Computed values

SevenNet-l3i5 (machine-learned potential) gives tetragonal LuSiGeNbO$_{8}$ (space group I$\bar{4}$m2) a modulus of rigidity (Hill average) of 85.69 GPa, an E$_{Hill}$ of 225.6 GPa, a C11 of 356.9 GPa, a C12 of 88.82 GPa, a C13 of 137.4 GPa and a C33 of 415.3 GPa.

DFT-PBEsol predicts that InAuAlAs3 (space group Cm) (on the lattice of InGaAlAs3) has a DOS near E$_{F}$ (about ±0.2 eV) of 0.512 states/eV per atom.

r²SCAN+rVV10 gives monoclinic Sc$_{6}$AlN$_{7}$ (space group C2/m) a calculated band-gap energy of 0.53 eV.

DFT-PBEsol gives GeSi3O8 (space group P2/m) (-1.6% uniaxial strain along [100]) a calculated band-gap energy of 3.93 eV.

DFT-PBEsol predicts that trigonal MgGeN$_{2}$ (space group P3m1) (+3% [0001] uniaxial strain) (remark: without LO-TO splitting) has a top zone-centre optical mode of 803 1/cm.

DFT (r2SCAN) predicts that beta′-AuZn (remark: without LO-TO splitting) has a top zone-centre optical mode of 136 1/cm.

SevenNet-0 (machine-learned potential) predicts that a two-dimensional crystal of WTe$_{2}$ (+0.75% equibiaxial in-plane strain) has an energy difference ΔE with respect to the unstrained lattice of 0.821 meV/atom and an average in-plane stress σ$_{2D}$ (+ tensile, − compressive) of 0.452 N/m.

DFT-PBE predicts that Al3AsSb2 (space group P3m1) (+3% uniaxial strain along [11-20], other dimensions held) has an energy difference ΔE with respect to the unstrained lattice of 7.090 meV/atom and a σ$_{uniaxial}$ (tensile > 0) of 2.637 GPa.

DFT-PBE gives GaN (+0.5% [11$\bar{2}$0] uniaxial strain) a unit-cell parameter a of 3.219 Å, a unit-cell edge length c of 5.240 Å, a ρ$_{calc}$ of 5.893 g/cc, a mean distance to the closest neighbouring atom of 1.968 Å, a minimum first-shell coordination distance d$_{min}$ of Ga of 1.968 Å and a largest Ga–ligand distance in the first coordination shell of 1.976 Å. When unstrained GaN (P63mc) is measured, a = 3.18, c = 5.17 Å. When unstrained GaN (wurtzite, P63mc) is measured, the density is 6.1 g/cm³ (300 K).

PET-OMat-S (machine-learned potential) gives CrMoB8 (space group C2/m) (+1% biaxial strain in the (010) plane) an average volume per atom of 8.1 Å³/atom.

mBJ predicts that Pb2HfSnO6 (space group I4/m) has a calculated band-gap energy of 3.48 eV.

SCAN predicts that orthorhombic NaLaHf$_{2}$O$_{6}$ (space group Amm2) (remark: doubtful: it includes the strain energy of another functional's geometry) has a formation energy of -3.61 eV per atom.

DFT-PBE predicts that Li2PdAg (space group Fm-3m) (remark: without LO-TO splitting) has a top zone-centre optical mode of 396 1/cm.

rev-vdW-DF2 gives B2NSb (space group P-6m2) (remark: doubtful) a unit-cell edge length c of 6.402 Å.

revTPSS predicts that TaWSe4 (space group P-6m2) has a DOS near E$_{F}$ (about ±0.2 eV) of 0.414 states/eV per atom.

DFT-PBE predicts that orthorhombic LaBiAl$_{2}$O$_{6}$ (space group Imm2) (remark: doubtful) has a hole conductivity effective mass (directional harmonic mean) of 2.401 m0.

DFT-PBEsol gives orthorhombic Cd$_{3}$Se$_{2}$Te (space group Cmc2$_{1}$) a calculated E$_{g}$^dir of 0.574 eV.

PET-OMat-S (machine-learned potential) gives tetragonal FeSi$_{2}$ (space group P4/mmm) (+0.75% [100] uniaxial strain) an energy difference ΔE with respect to the unstrained lattice of 0.571 meV/atom and a σ$_{uniaxial}$ (tensile > 0) of 1.997 GPa.

DFT-PBE predicts that zinc blende ZnS (space group F$\bar{4}$3m) (+1.6% [111] uniaxial strain) has a calculated E$_{g}$^dir of 2.143 eV. Experimentally, unstrained ZnS (zincblende, F-43m) has a band gap of 3.66 eV (300 K, direct).

PET-OMAD-S+D3(BJ) (machine-learned potential) gives tetragonal ordered Si$_{2.5}$Ge$_{0.5}$C$_{2}$ (space group I$\bar{4}$) ((001) biaxial strain, ε = -0.5%) an average volume per atom of 11.7 Å³/atom.

MS2 gives tetragonal AgIn (space group P4/mmm) ((110) biaxial strain, ε = +2%) a DOS near E$_{F}$ (about ±0.2 eV) of 0.343 states/eV per atom and an average Fermi velocity of 11.95 10⁵ m/s.

GW (G0W0 from PBE) predicts that WZ GaAs (-2.25% uniaxial deformation along [11$\bar{2}$0], cell otherwise fixed) has a calculated band-gap energy of 1.37 eV. In experiments on unstrained GaAs (F-43m), the band gap is 1.42 eV (300 K, bulk).

mBJ predicts that orthorhombic ZnGeO$_{2}$ (space group Cmc2$_{1}$) has an average electron effective mass of 0.40 m0.

hybrid DFT (HSE06) gives a two-dimensional crystal of YI$_{3}$ (lattice parameters set to SbI$_{3}$ values) an ionization potential of 7.28 eV.